Computed values

r²SCAN ΔSCF on r²SCAN+rVV10 geometries predicts that a C atom (in C8H21N2Si; bonded to N and 3 C; C-N 1.48 Å, C-C 1.53 Å) of reacted SiH2(NHtBu)2 (split into C8H21N2Si (on Si) and H (on Si)) on pristine p(2×2)-reconstructed Si(100) with buckled dimers (θ = 0.42 nm⁻²) (remark: its lab check passed, but had no case like this; other products may be lower) has a C 1s binding energy (referenced to the vacuum level of the adsorbate-free surface, calibrated to one measured line) of 291.58 eV.
HSE06 ΔSCF on r²SCAN+rVV10 geometries predicts that a C atom (in C4H13HfN2O; bonded to 3 H and N; one of 4 alike) of the adsorbed product of the step O-Hf(NMe2)3* + H2O → O-Hf(NMe2)2(OH)* + HNMe2 (earlier: Hf(NMe2)4 binds at O-H and loses NMe2 as HNMe2) on hydroxylated m-ZrO2(001) slab with 7.5 bridge-bonded OH per nm² of surface (θ = 0.93 nm⁻²) (remark: its lab check passed, but had no case like this; the product may have lower forms) has a C 1s binding energy (referenced to the vacuum level of the adsorbate-free surface, calibrated to one measured line) of 290.48 eV.
r²SCAN ΔSCF on r²SCAN+rVV10 geometries predicts that a C atom (bonded to O and 2 Co, and to N of the surface) of intact adsorbed dicobalt hexacarbonyl tert-butylacetylene on β-Si3N4 (0001) surface without adsorbates (θ = 0.67 nm⁻²) (remark: its lab check passed, but had no case like this; the surface is metastable, as it has a lower form; partly dissociated, with a bond stretched by over 18%; at best metastable, as a reacted form is lower; a bond of the surface opens; less sure, as electrons probably drifted into a level that the hole pulls down) has a C 1s binding energy (referenced to the vacuum level of the adsorbate-free surface, calibrated to one measured line) of 291.97 eV.
HSE06 ΔSCF on r²SCAN+rVV10 geometries gives a C atom (in a molecule with no bond to the surface; bonded to H, C and N; 0.2 Å above the adsorbate-free surface's top heavy atom) of intact adsorbed imidazole on α-cristobalite SiO2(101) with 2.4 OSiMe3 and 2.4 OH per nm² (coverage 0.61 per nm²) (remark: its lab check passed, but had no case like this; one of several forms of this termination) a C 1s binding energy (referenced to the vacuum level of the adsorbate-free surface, calibrated to one measured line) of 290.44 eV.
RPBE ΔSCF on r²SCAN+rVV10 geometries gives a C atom (bonded to 3 H and C; 2.8 Å above the adsorbate-free surface's top heavy atom; one of 2 alike) of intact adsorbed Mo(NtBu)2(NMe2)2 on Ru(0001)-p(2×2)-O (θ = 1/4, hcp sites) (θ = 0.57 nm⁻²) (remark: its lab check passed, but had no case like this) a C 1s binding energy (referenced to the Fermi level, calibrated to one measured line) of 284.53 eV.
HSE06 ΔSCF on r²SCAN+rVV10 geometries predicts that a C atom (in C2H6AlO; bonded to 2 H, C and Al) of the adsorbed product of the step O-AlEt2* + H2O → O-AlEt(OH)* + C2H6 (earlier: AlEt3 monomer binds at O-H and loses Et as C2H6) on hydroxylated hexagonal La2O3(0001) with a surface OH concentration of 10.0 × 10¹⁴ cm⁻² (θ = 0.83 nm⁻²) (remark: its lab check passed, but had no case like this; one of several forms of this termination; the surface is metastable, as it has a lower form; the product may have lower forms; a little less sure, as it converged slowly) has a C 1s binding energy (referenced to the vacuum level of the adsorbate-free surface, calibrated to one measured line) of 287.91 eV.
r²SCAN ΔSCF on r²SCAN+rVV10 geometries gives a C atom (bonded to N and 3 C; C-N 1.46 Å, C-C 1.53 to 1.54 Å) of intact adsorbed Mo(NtBu)2(NMe2)2 on amorphous Al2O3 bearing 7.2 OH groups per square nanometer (θ = 0.45 nm⁻²) (remark: its lab check passed, but had no case like this; one small patch, and a learned potential made the glass; the surface is metastable, as it has a lower form; at best metastable, as a reacted form is lower; a bond of the surface opens) a C 1s binding energy (referenced to the vacuum level of the adsorbate-free surface, calibrated to one measured line) of 291.33 eV.
HSE06 ΔSCF on r²SCAN+rVV10 geometries predicts that a C atom (in C9H17N2Zr; bonded to 3 H and N; 1.7 Å above the adsorbate-free surface's top heavy atom; one of 3 alike) of the adsorbed product of the step ZrCp(NMe2)3 → Zr(C5H5)(NMe2)2* + NMe2* on bare monoclinic HfO2(-111) (coverage 0.76 per nm²) (remark: its lab check passed, but had no case like this; the product may have lower forms) has a C 1s binding energy (referenced to the vacuum level of the adsorbate-free surface, calibrated to one measured line) of 290.73 eV.